First-principles data

According to PBEsol on HSE06 geometries, a defect pair of B at a substitutional site and Se at a substitutional site in diamond cubic silicon (Fd-3m, #227) (charge 0, spin 1/2, about Cs symmetry, nucleus: B with 3 Si at 2.07 Å and 1 Se at 2.38 Å, part of the defect, 4.1 Å from the atom with the most spin) (remark: probably depends on the cell's size) has an isotropic component of the boron-11 hyperfine interaction of 6.67 MHz, a dipolar hyperfine coupling T of ¹¹B (A∥ = a_iso + 2T) of 4.02 MHz, a CQ(¹¹B) of 2.62 MHz and a spin density integrated over the atom's Voronoi cell of 0.075 electrons. At the harmonic transition-state theory on RPBE//rev-vdW-DF2 level, the reaction Ni(iPr-amd)* → Ni* + iPr-amd* on Al-terminated NiAl(100) (iPr-amd: N,N'-diisopropylacetamidinate) (remark: no saddle was found on the path) shows a 200 °C forward rate constant, log10(k/s⁻¹) of 6.2, a 300 °C forward rate constant, log10(k/s⁻¹) of 7.6, a 400 °C forward rate constant, log10(k/s⁻¹) of 8.6 and a base-10 logarithm of the per-site reverse rate constant in s⁻¹ at 300 °C and unit coverages of -0.7.